Computed values

r2SCAN predicts that monoclinic Ba7Nb28O43 (P2/m, monoclinic) (remark: the magnetic order is undecided) has a magnetic moment of 0.00 Bohr magnetons per atom. r2SCAN gives cubic WN2 (Fd-3m, cubic) a magnetic moment of 0.00 Bohr magnetons per atom. r2SCAN predicts that trigonal Hf2N (P-3m1, trigonal) has a magnetic moment of 0.00 Bohr magnetons per atom. r2SCAN predicts that trigonal ordered Zr1.5Ti1.5Mo2Te1.5Se3.5S5 (P3, trigonal) has a magnetic moment of 0.00 Bohr magnetons per atom. r²SCAN+rVV10 gives cubic NaPtIn2 (Fm-3m, cubic) a magnetic moment of 0.00 Bohr magnetons per atom. r²SCANh gives triclinic AcBi12Sc11O36 (P1, triclinic) a magnetic moment of 0.00 Bohr magnetons per atom. HSE06 predicts that rhombohedral BeSiO3 (R-3c, rhombohedral) has a magnetic moment of 0.00 Bohr magnetons per atom. r2SCAN gives rhombohedral Y4TiGe3O14 (R-3m, rhombohedral) a magnetic moment of 0.00 Bohr magnetons per atom. r²SCAN+U predicts that Nd2Ti2O7 (Fd-3m) (remark: 4f moments left out) has a magnetic moment of 0.00 Bohr magnetons per atom. r²SCAN+rVV10 predicts that TlDyTe2 (R-3m) (remark: 4f moments left out) has a magnetic moment of 0.00 Bohr magnetons per atom. HSEsol gives cubic Mg26SiSe27 (F-43m, cubic) a magnetic moment of 0.00 Bohr magnetons per atom. r2SCAN predicts that tetragonal CsIr4Al3Ge (P4/nmm, tetragonal) has a magnetic moment of 0.00 Bohr magnetons per atom. r2SCAN gives monoclinic La4Mn3O12 (C2/m, monoclinic) a magnetic moment of 0.00 Bohr magnetons per atom. r2SCAN predicts that hexagonal AgTa7S14 (P63/m, hexagonal) has a magnetic moment of 0.00 Bohr magnetons per atom. r2SCAN gives Li2CaZr2N4 (R-3m) a magnetic moment of 0.00 Bohr magnetons per atom. HSE06+D3 gives monoclinic Hg2(SH)SCl (P21/m, monoclinic) a magnetic moment of 0.00 Bohr magnetons per atom. HSE06+D3 gives La2SeS2 (Pnma) a magnetic moment of 0.00 Bohr magnetons per atom. r2SCAN gives IrPt3Cu2In2 (Fmmm) a magnetic moment of 0.00 Bohr magnetons per atom. r2SCAN gives tetragonal Mo6Hg (P4/nmm, tetragonal) a magnetic moment of 0.00 Bohr magnetons per atom. r2SCAN predicts that CuScTi2S6 (P312) has a magnetic moment of 0.00 Bohr magnetons per atom. r2SCAN predicts that monoclinic Sn3SiO5 (P21, monoclinic) has a magnetic moment of 0.00 Bohr magnetons per atom. r²SCAN+rVV10 gives triclinic Cs2Ge2SiO7 (P-1, triclinic) a magnetic moment of 0.00 Bohr magnetons per atom. r²SCAN+rVV10 gives LiBaAgGeS4 (P-421m) a magnetic moment of 0.00 Bohr magnetons per atom. r²SCAN+rVV10 predicts that RbY7Te20 (C2/c) has a magnetic moment of 0.00 Bohr magnetons per atom.